{"formula": "W₃Mo₃RhPt", "sg": "P4̄m2", "case": "neutral vacancy on the Pt sublattice (V_Pt), simulation box of 32 atoms", "xc": "r2SCAN", "mean outward shift of the defect site's first shell of neighbours [Å]": -0.047, "largest shift of a host atom [Å]": 0.076}
{"formula": "FeNi7", "sg": "I4/mmm", "case": "neutral Fe vacancy, 32-atom cell", "xc": "r2SCAN", "mean outward shift of the defect site's first shell of neighbours [Å]": -0.027, "largest shift of a host atom [Å]": 0.038}
{"formula": "TaRhZn₂", "sg": "P4mm", "case": "neutral vacancy on the Ta sublattice (V_Ta), simulation box of 32 atoms", "xc": "r2SCAN", "mean outward shift of the defect site's first shell of neighbours [Å]": -0.034, "largest shift of a host atom [Å]": 0.123}
{"formula": "Ba₂CN₂BrI", "sg": "Cm", "case": "neutral C antisite on the Br site (C_Br), simulation box of 28 atoms", "xc": "HSE06", "mean outward shift of the defect site's first shell of neighbours [Å]": -0.102, "largest shift of a host atom [Å]": 0.134}
{"formula": "Cd₂ZnS₂Te", "sg": "Cm", "case": "neutral Zn antisite on the Te site (Zn_Te), simulation box of 36 atoms", "xc": "r2SCAN", "mean outward shift of the defect site's first shell of neighbours [Å]": -0.145, "largest shift of a host atom [Å]": 0.660}
{"formula": "Y₃MnAl₃Ge₂", "sg": "P6̄2m", "case": "neutral vacancy on the Al sublattice (V_Al), simulation box of 27 atoms", "xc": "r2SCAN", "remark": "not the ground state", "mean outward shift of the defect site's first shell of neighbours [Å]": 0.031, "largest shift of a host atom [Å]": 0.103}
{"formula": "V₂TaNbO₈", "sg": "Cmm2", "case": "neutral Nb antisite on the vanadium site (Nb_V) (site 2 of 2), simulation box of 24 atoms", "xc": "r2SCAN", "mean outward shift of the defect site's first shell of neighbours [Å]": -0.024, "largest shift of a host atom [Å]": 0.127}
{"formula": "WMoCr", "sg": "P3m1", "case": "neutral vacancy on the W sublattice (V_W) (14-fold site), simulation box of 36 atoms", "xc": "r2SCAN", "mean outward shift of the defect site's first shell of neighbours [Å]": -0.015, "largest shift of a host atom [Å]": 0.088}
{"formula": "Cu₂In₂SiS₆", "sg": "Cc", "case": "neutral vacancy on the In sublattice (V_In) (site 1 of 2), simulation box of 44 atoms", "xc": "r2SCAN", "mean outward shift of the defect site's first shell of neighbours [Å]": 0.084, "largest shift of a host atom [Å]": 1.193}
{"formula": "Cu2ZnGeS3Te", "sg": "Cm", "case": "neutral Zn-on-Te antisite, 32-atom cell", "xc": "r2SCAN", "mean outward shift of the defect site's first shell of neighbours [Å]": -0.022, "largest shift of a host atom [Å]": 0.207}
{"formula": "ScPd₁₄Ag", "sg": "P4/mmm", "case": "neutral vacancy on the Pd sublattice (V_Pd) (site 5 of 5), simulation box of 32 atoms", "xc": "r2SCAN", "mean outward shift of the defect site's first shell of neighbours [Å]": -0.044, "largest shift of a host atom [Å]": 0.085}
{"formula": "HfPdCu", "sg": "P4/nmm", "case": "neutral vacancy on the Cu sublattice (V_Cu), simulation box of 24 atoms", "xc": "r2SCAN", "mean outward shift of the defect site's first shell of neighbours [Å]": 0.006, "largest shift of a host atom [Å]": 0.255}
{"formula": "SrIn8", "sg": "I4/mmm", "case": "neutral Sr-on-In antisite (next to 11 In and 1 Sr), 27-atom cell", "xc": "PBEsol", "mean outward shift of the defect site's first shell of neighbours [Å]": 0.136, "largest shift of a host atom [Å]": 0.746}
{"formula": "Sc₃Se", "sg": "Pnma", "case": "neutral vacancy on the Se sublattice (V_Se), simulation box of 32 atoms", "xc": "r2SCAN", "mean outward shift of the defect site's first shell of neighbours [Å]": -0.075, "largest shift of a host atom [Å]": 0.172}
{"formula": "ordered AlAs₀.₂₅Sb₀.₇₅", "sg": "P3m1", "case": "neutral vacancy on the As sublattice (V_As), simulation box of 72 atoms", "xc": "r2SCAN", "mean outward shift of the defect site's first shell of neighbours [Å]": -0.186, "largest shift of a host atom [Å]": 0.834}
{"formula": "Ga₂Al₄As₃Sb₃", "sg": "Pm", "case": "neutral vacancy on the As sublattice (V_As) (site 2 of 3), simulation box of 24 atoms", "xc": "r2SCAN", "mean outward shift of the defect site's first shell of neighbours [Å]": -0.131, "largest shift of a host atom [Å]": 0.862}